Relaxed structures from a DFT study of interstitial C near the interface of SiO2 on 4H-SiC(1-100)

They can include metastable forms and reference structures, such as a clean host or a free molecule. Learned potentials proposed many of the starting structures, and made any amorphous part.

A periodic cell (C81H4O69Si112, charge +1, net moment 1 μB), relaxed in r2SCAN:
266
Lattice="12.3112 0 0 0 10.0772 0 -0.1149 0.7693 25.09" pbc="T T T"
C 4.607 7.2 0.133
Si 7.622 5.176 0.188
Si 4.536 5.283 0.167
C 7.763 7.082 0.195
C 1.481 7.194 0.214
H 3.035 10.049 0.166
Si 10.75 5.153 0.344
Si 1.486 5.299 0.292
C 10.742 7.049 0.359
Si 6.158 7.787 1.047
Si 6.095 2.702 1.133
Si 3.027 2.792 1.13
C 6.077 4.587 1.052
C 9.154 4.555 1.123
Si 3.055 7.776 1.115
Si 9.183 2.71 1.222
Si 12.293 2.666 1.156
C -0.005 4.552 1.161
C 3.036 4.688 1.174
Si 9.211 7.778 1.194
Si 12.28 7.777 1.179
C 3.041 9.643 1.187
C 6.165 9.668 1.151
C 9.191 9.669 1.173
C 12.23 9.654 1.184
Si 1.497 0.209 2.036
Si 4.59 0.216 2.018
C 1.525 2.101 2.029
C 4.552 2.114 2.004
Si 7.661 0.204 2.085
Si 10.721 0.202 2.094
C 7.632 2.099 2.063
C 10.742 2.096 2.068
C 6.145 7.13 2.844
Si 6.108 5.23 2.873
Si 9.179 5.226 2.912
Si 12.283 5.216 2.94
Si 3.043 5.264 2.94
C 9.205 7.123 2.939
C 12.283 7.116 2.934
C 3.049 7.152 2.904
Si 1.509 2.72 3.814
Si 4.568 2.723 3.797
Si 7.648 2.72 3.825
Si 10.738 2.718 3.831
C 1.509 4.61 3.835
C 4.582 4.614 3.8
C 7.643 4.608 3.797
C 10.727 4.606 3.809
Si 10.745 7.748 3.833
Si 1.511 7.762 3.818
Si 4.598 7.767 3.776
Si 7.659 7.751 3.807
C 1.496 9.649 3.815
C 7.664 9.638 3.84
C 10.732 9.636 3.848
C 4.591 9.654 3.798
Si 3.043 0.198 4.695
Si 6.119 0.201 4.705
Si 9.199 0.196 4.731
Si 12.276 0.199 4.72
C 3.04 2.094 4.697
C 6.109 2.094 4.689
C 9.196 2.094 4.713
C 12.277 2.096 4.708
Si 1.5 5.24 5.611
Si 4.582 5.241 5.579
Si 7.653 5.24 5.582
Si 10.731 5.239 5.592
C 1.505 7.135 5.601
C 4.591 7.137 5.564
C 7.661 7.132 5.583
C 10.74 7.13 5.604
Si 3.035 2.719 6.469
Si 6.117 2.718 6.457
Si 9.201 2.719 6.489
Si 12.269 2.721 6.482
C 3.045 4.609 6.491
C 6.113 4.606 6.462
C 9.198 4.609 6.479
C 12.262 4.61 6.494
Si 3.051 7.756 6.478
Si 6.125 7.759 6.469
Si 9.2 7.758 6.487
Si 12.273 7.756 6.5
C 3.039 9.644 6.475
C 6.123 9.646 6.476
C 9.205 9.645 6.5
C 12.274 9.644 6.494
C 4.581 2.091 7.327
C 1.489 2.093 7.357
C 7.656 2.094 7.352
C 10.742 2.101 7.395
Si 1.499 10.275 7.374
Si 4.58 10.273 7.354
Si 7.663 10.277 7.369
Si 10.743 10.279 7.395
Si 6.113 5.239 8.231
C 6.134 7.13 8.24
Si 3.044 5.237 8.279
Si 9.2 5.243 8.26
Si 12.254 5.24 8.28
C 3.052 7.131 8.266
C 9.201 7.135 8.265
C 12.264 7.132 8.286
Si 1.478 2.711 9.128
Si 4.583 2.718 9.081
Si 7.654 2.721 9.12
C 7.647 4.609 9.098
Si 4.611 7.745 9.14
Si 7.665 7.762 9.15
C 4.586 9.629 9.122
C 7.67 9.647 9.143
Si 10.743 2.727 9.184
C 1.48 4.601 9.151
C 4.599 4.607 9.167
C 10.718 4.618 9.211
Si 1.504 7.756 9.154
Si 10.721 7.761 9.184
C 1.492 9.642 9.155
C 10.747 9.65 9.175
C 3.043 2.059 9.917
C 6.101 2.083 9.961
C 9.186 2.091 10.021
Si 3.049 10.239 10.012
Si 6.118 10.276 9.995
Si 9.206 10.285 10.046
C -0.024 2.111 10.111
Si -0.033 10.283 10.086
Si 7.636 5.251 10.844
Si 1.473 5.249 10.92
C 1.508 7.138 10.933
C 4.651 7.126 10.928
C 7.669 7.147 10.936
Si 4.636 5.233 10.981
Si 10.711 5.271 11.019
C 10.7 7.162 10.996
Si 3.025 2.712 11.615
Si 6.053 2.691 11.711
C 3.024 4.599 11.749
Si 9.203 2.699 11.787
C 9.108 4.574 11.779
Si 3.098 7.708 11.78
Si -0.041 7.775 11.813
Si 6.159 7.813 11.829
C 3.062 9.58 11.799
C 6.126 9.688 11.763
C 9.208 9.704 11.837
Si -0.026 2.768 11.927
C 6.197 4.562 11.861
C 12.255 4.662 11.935
Si 9.162 7.827 11.881
C -0.032 9.638 11.884
C 4.505 2.1 12.595
C 7.592 2.127 12.637
C 1.601 2.057 12.657
C 10.721 2.1 12.715
Si 1.553 10.229 12.697
Si 4.58 10.286 12.658
Si 7.638 10.336 12.677
Si 10.747 10.305 12.787
O 8.694 4.95 13.151
O 3.274 6.935 13.235
O 12.234 7.119 13.317
Si 7.146 4.462 13.524
Si 2.982 5.343 13.458
O 6.359 7.498 13.458
O 8.949 7.571 13.515
Si 0.073 5.522 13.624
H 10.649 2.49 13.741
O 7.312 2.844 13.881
O 2.11 2.528 13.955
Si 3.755 2.78 14.132
H 4.616 9.829 14.062
O 1.554 5.253 14.201
O 1.701 9.722 14.231
O 7.589 9.728 14.191
O 3.997 4.407 14.331
Si 7.625 8.098 14.336
O 10.792 9.853 14.361
O 11.375 5.118 14.817
O 6.648 5.119 14.877
O 4.187 2.07 15.492
O 2.727 7.72 15.746
Si 1.707 8.99 15.669
O 7.589 7.825 15.933
Si 11.137 9.432 15.889
O 0.175 8.527 15.952
Si 11.316 4.715 16.381
Si 6.083 5.155 16.388
O 5.029 6.389 16.427
O 10.99 3.128 16.461
O 9.876 8.732 16.584
O 11.473 0.63 16.81
Si 3.941 7.501 16.809
O 2.224 10.072 16.777
Si 4.185 2.824 16.925
O 5.482 3.766 16.967
O 2.953 3.863 17.09
O 10.101 5.497 17.092
O 4.574 9.003 17.083
O 0.433 4.94 17.164
Si 8.437 8.392 17.23
O 7.381 5.306 17.295
Si 11.683 2.056 17.453
O 0.931 2.421 17.67
Si 3.545 10.125 17.726
Si 1.526 3.921 17.824
O 4.132 1.55 17.939
Si 8.771 5.585 18.012
O 7.697 9.679 17.953
O 3.234 7.062 18.214
O 8.643 7.197 18.347
O 11.745 7.865 18.817
O 11.052 2.188 18.932
O 8.888 4.432 19.168
O 3.168 9.539 19.204
O 1.814 4.278 19.378
Si 3.438 7.967 19.539
Si 7.919 10.304 19.465
O 9.507 9.962 19.612
O 7.8 1.881 19.74
O 4.96 7.763 20.007
C 11.796 8.123 19.983
Si 8.52 3.302 20.301
Si 11.259 2.207 20.531
O 6.997 9.407 20.495
O 2.342 7.473 20.615
Si 10.558 9.502 20.718
Si 1.27 4.255 20.893
Si 6.147 8.104 21.042
O 11.511 0.677 21.06
O 9.865 2.807 21.078
O 0.198 3.064 21.059
O 0.495 5.673 21.148
Si 0.844 7.236 21.126
O 7.011 6.746 21.247
O 7.75 4.209 21.437
O 9.662 8.922 21.897
O 2.498 4.064 21.955
Si 7.808 5.665 22.17
O 9.275 6.399 22.37
O 0.588 7.995 22.505
O 5.426 8.336 22.463
Si 9.379 7.872 23.07
O 2.919 8.992 23.11
Si 2.775 4.486 23.496
Si 1.393 8.834 23.642
Si 4.464 8.937 23.592
O 7.302 5.491 23.71
O 0.757 10.34 23.674
O 4.975 10.494 23.717
O 4.12 5.402 23.751
O 7.643 0.906 23.85
O 10.483 0.883 23.874
O 1.493 5.433 23.875
O 8 8.239 23.888
H 10.702 5.504 24.025
O 10.656 8.15 24.034
Si 6.167 1.127 24.546
Si 11.969 1.062 24.561
Si 9.062 1.222 24.596
O 2.86 3.251 24.578
O 5.954 2.736 24.741
O -0.106 2.679 24.76
O 9.074 2.843 24.807

A periodic cell (C81H4O69Si112, charge +2), relaxed in r2SCAN:
266
Lattice="12.3112 0 0 0 10.0772 0 -0.1149 0.7693 25.09" pbc="T T T"
C 4.622 7.194 0.134
Si 7.626 5.163 0.178
Si 4.543 5.277 0.163
C 7.786 7.07 0.18
C 1.489 7.188 0.214
H 3.046 10.045 0.165
Si 10.754 5.137 0.336
Si 1.496 5.294 0.288
C 10.751 7.037 0.346
Si 6.102 2.697 1.132
Si 3.036 2.788 1.126
C 9.162 4.55 1.124
C 6.085 4.583 1.054
Si 3.064 7.773 1.116
Si 6.164 7.787 1.056
Si 9.189 2.703 1.222
Si 12.301 2.662 1.153
C 0.003 4.55 1.162
C 3.046 4.684 1.177
Si 9.219 7.786 1.205
Si 12.293 7.779 1.181
C 3.051 9.64 1.187
C 6.177 9.664 1.151
C 9.203 9.667 1.173
C 12.239 9.653 1.184
Si 1.506 0.207 2.036
Si 4.598 0.214 2.018
C 1.534 2.099 2.03
C 4.561 2.11 2.006
Si 7.668 0.202 2.088
Si 10.732 0.202 2.095
C 7.64 2.095 2.066
C 10.75 2.094 2.069
C 6.156 7.127 2.847
Si 6.115 5.226 2.871
Si 9.186 5.222 2.909
Si 12.29 5.213 2.938
Si 3.05 5.261 2.938
C 3.058 7.15 2.906
C 9.214 7.119 2.938
C 12.289 7.113 2.934
Si 1.517 2.718 3.814
Si 4.576 2.72 3.796
Si 7.656 2.717 3.827
Si 10.746 2.715 3.832
C 1.517 4.608 3.837
C 4.591 4.612 3.803
C 7.651 4.606 3.799
C 10.735 4.604 3.811
Si 10.754 7.748 3.839
Si 1.519 7.761 3.821
Si 4.605 7.765 3.781
Si 7.665 7.751 3.814
C 1.506 9.647 3.816
C 7.675 9.635 3.843
C 4.601 9.652 3.799
C 10.742 9.634 3.85
Si 3.051 0.197 4.699
Si 6.126 0.2 4.709
Si 9.207 0.195 4.736
Si 12.285 0.197 4.723
C 3.049 2.092 4.699
C 6.117 2.092 4.692
C 9.205 2.092 4.716
C 12.286 2.094 4.71
Si 1.507 5.238 5.612
Si 4.589 5.239 5.58
Si 7.661 5.238 5.584
Si 10.739 5.237 5.593
C 1.513 7.132 5.603
C 4.599 7.135 5.567
C 7.67 7.129 5.587
C 10.748 7.127 5.607
Si 3.043 2.717 6.471
Si 6.125 2.716 6.46
Si 9.21 2.717 6.491
Si 12.277 2.719 6.484
C 3.054 4.607 6.494
C 6.122 4.604 6.466
C 9.206 4.606 6.483
C 12.27 4.607 6.498
Si -0.03 7.754 6.505
Si 3.058 7.754 6.483
Si 6.132 7.758 6.475
Si 9.208 7.756 6.494
C -0.029 9.641 6.497
C 3.048 9.642 6.478
C 6.133 9.644 6.48
C 9.214 9.643 6.504
C 4.589 2.089 7.333
C 1.498 2.09 7.361
C 7.665 2.092 7.356
C 10.751 2.098 7.398
Si 1.507 10.273 7.38
Si 4.587 10.271 7.36
Si 7.671 10.276 7.375
Si 10.751 10.277 7.401
Si 6.121 5.238 8.235
C 6.143 7.128 8.244
Si 3.052 5.235 8.282
Si 9.207 5.242 8.263
Si 12.262 5.238 8.282
C -0.039 7.129 8.29
C 3.06 7.128 8.27
C 9.21 7.132 8.27
Si 1.486 2.709 9.13
Si 4.589 2.717 9.085
Si 7.662 2.72 9.123
C 7.656 4.606 9.105
Si 4.618 7.743 9.147
C 4.595 9.627 9.126
C 7.679 9.645 9.148
Si 10.753 2.724 9.185
C 1.488 4.598 9.156
C 4.608 4.605 9.172
C 10.726 4.614 9.216
Si 1.512 7.753 9.161
Si 7.673 7.76 9.156
Si 10.728 7.758 9.191
C 1.501 9.639 9.159
C 10.756 9.646 9.18
C 3.051 2.056 9.925
C 6.11 2.081 9.967
C 9.196 2.087 10.025
Si 3.057 10.237 10.021
Si 6.126 10.274 10.003
C -0.015 2.106 10.116
Si -0.024 10.278 10.095
Si 9.215 10.28 10.054
Si 7.644 5.253 10.85
Si 1.48 5.247 10.926
C 1.515 7.135 10.938
C 4.66 7.126 10.933
C 7.676 7.145 10.94
Si 4.641 5.233 10.987
Si 10.72 5.268 11.022
C 10.707 7.156 11.001
Si 3.033 2.713 11.621
Si 6.056 2.692 11.714
Si 9.217 2.695 11.787
C 3.031 4.598 11.755
C 9.112 4.569 11.791
Si 3.103 7.705 11.789
Si -0.034 7.769 11.822
Si 6.167 7.81 11.839
C 3.071 9.579 11.804
C 6.135 9.687 11.77
C 9.218 9.7 11.843
Si -0.019 2.766 11.929
C 6.208 4.559 11.868
C -0.049 4.655 11.941
Si 9.168 7.822 11.89
C -0.024 9.632 11.89
C 4.514 2.098 12.601
C 1.615 2.05 12.672
C 7.6 2.121 12.652
C 10.729 2.091 12.724
Si 1.558 10.219 12.714
Si 4.588 10.284 12.669
Si 7.648 10.327 12.69
Si 10.755 10.296 12.803
O 8.705 4.942 13.159
O 3.28 6.934 13.241
O 12.239 7.112 13.322
Si 7.153 4.466 13.535
Si 2.988 5.343 13.469
O 6.367 7.49 13.462
O 8.955 7.562 13.519
Si 0.076 5.516 13.637
H 10.66 2.485 13.748
O 7.334 2.839 13.879
O 2.118 2.518 13.962
Si 3.764 2.779 14.146
H 4.624 9.827 14.072
O 1.56 5.244 14.204
O 1.714 9.706 14.238
O 7.597 9.718 14.2
O 4.004 4.405 14.334
Si 7.632 8.087 14.35
O 10.8 9.843 14.369
O 11.376 5.106 14.82
O 6.647 5.107 14.885
O 4.203 2.065 15.498
Si 1.714 8.975 15.683
O 2.734 7.705 15.756
O 7.593 7.812 15.941
Si 11.144 9.421 15.903
O 0.181 8.514 15.953
Si 11.323 4.705 16.39
Si 6.091 5.146 16.405
O 5.036 6.378 16.439
O 10.995 3.118 16.464
O 9.876 8.721 16.582
O 11.48 0.621 16.816
Si 3.946 7.489 16.825
O 2.231 10.062 16.784
Si 4.195 2.813 16.939
O 5.491 3.755 16.98
O 2.961 3.851 17.089
O 10.113 5.493 17.1
O 4.579 8.991 17.094
O 0.445 4.931 17.159
Si 8.443 8.383 17.24
O 7.398 5.294 17.294
Si 11.689 2.048 17.46
O 0.938 2.411 17.671
Si 3.55 10.112 17.739
Si 1.534 3.911 17.825
O 4.139 1.537 17.946
Si 8.783 5.577 18.021
O 7.7 9.67 17.955
O 3.239 7.049 18.227
O 8.647 7.188 18.356
O 11.77 7.864 18.803
O 11.058 2.182 18.937
O 8.898 4.426 19.176
O 3.17 9.527 19.215
O 1.819 4.27 19.379
Si 7.928 10.298 19.465
Si 3.439 7.956 19.552
O 9.514 9.955 19.61
O 7.807 1.873 19.739
O 4.963 7.756 20.02
C 11.81 8.116 19.975
Si 8.53 3.29 20.301
Si 11.265 2.197 20.536
O 7.008 9.401 20.498
O 2.351 7.462 20.635
Si 10.576 9.487 20.703
Si 1.274 4.247 20.892
Si 6.159 8.099 21.04
O 11.515 0.669 21.066
O 9.871 2.799 21.085
O 0.206 3.054 21.066
Si 0.841 7.229 21.12
O 0.501 5.662 21.157
O 7.025 6.741 21.248
O 7.753 4.194 21.439
O 9.677 8.914 21.894
O 2.506 4.054 21.954
Si 7.811 5.65 22.162
O 9.28 6.381 22.379
O 0.584 7.982 22.513
O 5.454 8.331 22.473
Si 9.385 7.86 23.05
O 2.931 8.977 23.111
Si 2.783 4.478 23.489
Si 1.403 8.825 23.631
Si 4.478 8.932 23.586
O 7.303 5.482 23.706
O 0.771 10.333 23.678
O 4.979 10.491 23.721
O 4.128 5.396 23.752
O 7.652 0.898 23.85
O 10.494 0.876 23.876
O 1.502 5.424 23.877
O 8.019 8.239 23.899
H 10.711 5.49 24.018
O 10.644 8.152 24.046
Si 6.175 1.124 24.541
Si 11.981 1.059 24.554
Si 9.072 1.219 24.589
O 2.87 3.246 24.579
O 5.964 2.732 24.742
O -0.097 2.675 24.76
O 9.082 2.839 24.808

A periodic cell (C81H4O69Si112, charge +2), relaxed in r2SCAN:
266
Lattice="12.3112 0 0 0 10.0772 0 -0.1149 0.7693 25.09" pbc="T T T"
C 1.467 7.194 0.205
C 4.571 7.225 0.231
H 3.024 10.035 0.152
Si 7.64 5.149 0.27
Si 10.714 5.15 0.317
Si 1.451 5.316 0.291
Si 4.541 5.365 0.276
C 10.669 7.037 0.278
C 7.685 7.061 0.269
Si 6.091 2.672 1.128
Si 12.292 2.664 1.135
Si 3.048 2.804 1.097
C 6.054 4.57 1.053
C 12.282 4.553 1.134
C 3.031 4.698 1.13
Si 6.144 7.784 1.137
Si 12.233 7.775 1.113
Si 9.192 2.704 1.235
C 9.161 4.548 1.169
Si 3.006 7.789 1.155
Si 9.188 7.766 1.195
C 3.034 9.649 1.182
C 6.162 9.661 1.154
C 9.19 9.663 1.17
C 12.23 9.654 1.167
Si 1.491 0.213 2.028
Si 4.585 0.213 2.021
C 1.538 2.111 1.987
C 4.546 2.111 1.991
Si 7.666 0.199 2.091
Si 10.724 0.196 2.091
C 7.631 2.095 2.057
C 10.754 2.09 2.063
Si 6.103 5.229 2.911
Si 9.19 5.226 2.94
Si 12.271 5.218 2.927
Si 3.042 5.272 2.944
C 6.133 7.124 2.896
C 9.201 7.121 2.943
C 12.262 7.118 2.888
C 3.036 7.153 2.919
Si 1.519 2.72 3.799
Si 4.569 2.718 3.799
Si 7.653 2.714 3.829
Si 10.751 2.715 3.833
C 1.509 4.611 3.809
C 4.574 4.61 3.799
C 7.645 4.603 3.802
C 10.737 4.602 3.816
Si 7.667 7.749 3.829
Si 10.745 7.747 3.828
Si 1.491 7.763 3.809
Si 4.589 7.768 3.803
C 7.67 9.636 3.841
C 10.741 9.634 3.842
C 1.498 9.652 3.801
C 4.593 9.654 3.795
Si 3.046 0.197 4.694
Si 6.125 0.199 4.707
Si 9.21 0.194 4.732
Si 12.285 0.198 4.717
C -0.018 2.095 4.697
C 3.043 2.093 4.688
C 6.112 2.093 4.684
C 9.206 2.092 4.707
Si 1.513 5.24 5.606
Si 4.591 5.239 5.591
Si 7.667 5.238 5.596
Si 10.751 5.237 5.6
C 1.512 7.134 5.588
C 4.599 7.135 5.575
C 7.678 7.129 5.594
C 10.758 7.128 5.598
Si -0.019 2.718 6.482
Si 3.05 2.716 6.472
Si 6.131 2.716 6.462
Si 9.22 2.717 6.491
C -0.027 4.607 6.491
C 3.058 4.607 6.487
C 6.126 4.604 6.464
C 9.216 4.606 6.479
Si -0.02 7.755 6.498
Si 3.062 7.754 6.48
Si 6.142 7.757 6.477
Si 9.223 7.756 6.491
C -0.015 9.643 6.487
C 3.056 9.642 6.468
C 6.139 9.644 6.473
C 9.227 9.644 6.497
C 4.596 2.09 7.328
C 7.674 2.093 7.348
C 1.511 2.09 7.359
C 10.766 2.1 7.388
Si 1.523 10.273 7.372
Si 4.599 10.271 7.353
Si 7.684 10.276 7.365
Si 10.77 10.279 7.39
Si 6.139 5.236 8.241
C 6.162 7.127 8.242
Si -0.024 5.237 8.282
Si 3.073 5.233 8.283
Si 9.228 5.24 8.267
C -0.012 7.129 8.28
C 3.08 7.127 8.264
C 9.235 7.133 8.264
Si 1.514 2.707 9.136
Si 4.61 2.715 9.089
Si 7.682 2.721 9.122
C 7.675 4.607 9.103
Si 4.642 7.742 9.144
Si 7.697 7.76 9.147
C 1.534 9.638 9.148
C 4.617 9.626 9.119
C 7.702 9.646 9.133
Si 10.778 2.725 9.184
C 1.516 4.597 9.151
C 4.628 4.604 9.173
C 10.752 4.616 9.207
Si 1.539 7.752 9.154
Si 10.76 7.76 9.177
C 10.791 9.65 9.168
C 3.076 2.057 9.934
C 6.13 2.084 9.965
C 9.221 2.093 10.011
Si 3.088 10.235 10.016
Si 6.152 10.275 9.988
Si 9.245 10.287 10.023
C 0.013 2.106 10.113
Si 0.022 10.28 10.078
Si 1.524 5.241 10.92
Si 7.675 5.246 10.857
C 1.556 7.131 10.933
C 4.695 7.12 10.935
C 7.712 7.144 10.932
Si 4.678 5.228 10.995
Si 10.753 5.268 11.016
C 10.754 7.161 10.984
Si 3.074 2.704 11.64
Si 6.096 2.692 11.723
Si 9.244 2.702 11.781
C 3.069 4.591 11.765
C 9.157 4.578 11.781
Si 3.145 7.7 11.786
Si 0.011 7.769 11.807
Si 6.209 7.81 11.829
Si 9.217 7.828 11.849
C 3.119 9.573 11.804
C 6.176 9.682 11.751
C 9.263 9.703 11.803
Si 0.025 2.76 11.935
C 6.239 4.565 11.887
C -0.006 4.654 11.92
C 0.051 9.633 11.878
C 4.555 2.095 12.623
C 7.644 2.131 12.612
Si 7.694 10.352 12.628
C 1.652 2.055 12.688
C 10.767 2.089 12.704
Si 1.638 10.229 12.726
Si 4.641 10.28 12.659
Si 10.814 10.296 12.72
O 8.741 4.947 13.162
O 3.307 6.929 13.246
O -0.042 7.106 13.314
Si 3.028 5.332 13.474
O 6.43 7.505 13.47
O 9.025 7.582 13.487
Si 7.207 4.439 13.555
Si 0.122 5.505 13.592
H 10.684 2.459 13.736
O 7.365 2.819 13.886
O 2.165 2.53 13.995
H 4.697 9.806 14.058
O 7.665 9.766 14.15
Si 3.815 2.766 14.175
O 1.591 5.252 14.209
Si 7.713 8.142 14.288
O 1.907 9.773 14.285
O 10.938 9.76 14.263
O 4.036 4.401 14.372
O 11.4 5.043 14.755
O 6.768 5.047 14.968
O 4.272 2.045 15.538
Si 1.986 8.993 15.702
Si 11.42 9.346 15.73
O 3.011 7.731 15.801
O 7.778 7.963 15.904
O 0.459 8.489 15.92
Si 11.34 4.745 16.329
O 10.917 3.171 16.548
Si 6.221 5.084 16.483
O 5.215 6.347 16.547
O 10.274 8.524 16.475
O 11.663 0.652 16.556
Si 4.143 7.454 16.94
O 2.43 9.984 16.937
Si 4.275 2.723 17.003
O 0.493 4.905 17.046
O 10.188 5.628 17.019
Si 8.782 8.549 17.047
O 5.537 3.729 17.078
O 2.953 3.658 17.159
Si 11.672 2.005 17.342
O 4.798 8.927 17.28
O 7.515 5.281 17.418
O 8.524 10.174 17.468
Si 1.531 3.931 17.831
O 0.768 2.476 17.932
Si 3.734 9.998 17.931
O 4.276 1.455 18.05
Si 8.907 5.812 17.994
O 8.74 7.43 18.247
O 3.385 6.948 18.298
Si 9.072 0.946 18.736
O 10.759 1.705 18.765
O 8.288 2.276 19.248
O 1.803 4.495 19.323
O 9.199 4.857 19.294
O 3.389 9.314 19.403
Si 2.997 7.732 19.653
O 9.454 9.82 19.691
O 1.411 7.68 19.938
C 6.296 8.771 20.055
O 6.555 9.866 20.115
Si 8.802 3.573 20.193
Si 11.315 2.038 20.462
O 11.22 7.986 20.635
O 0.304 2.922 20.698
Si 1.15 4.324 20.779
O 3.674 6.877 20.901
Si 10.407 9.358 20.901
O 10.076 2.909 20.954
Si 0.316 7.269 21.046
O 0.238 5.632 21.107
O 11.44 10.632 21.062
O 7.905 4.108 21.418
O 6.051 5.763 21.631
O 2.346 4.103 21.882
O 9.293 9.186 22.034
Si 4.74 6.564 22.058
O 8.642 6.661 22.088
Si 7.539 5.461 22.242
O 0.701 7.86 22.489
O 5.23 7.953 22.672
Si 8.994 7.968 23.031
O 2.914 9.041 23.154
Si 2.669 4.541 23.395
O 4.029 5.649 23.406
Si 1.376 8.794 23.612
O 0.702 10.286 23.627
O 5.094 10.392 23.64
Si 4.428 8.915 23.692
O 7.673 0.933 23.845
O 7.429 5.291 23.845
O 10.492 0.884 23.872
O 1.434 5.453 23.866
O 10.369 8.028 23.923
H 10.594 5.474 23.995
O 7.696 8.279 23.964
Si 6.2 1.094 24.541
O 2.988 3.385 24.493
Si 11.975 1.054 24.551
Si 9.081 1.231 24.604
O -0.069 2.672 24.73
O 5.933 2.701 24.732
O 9.104 2.851 24.815
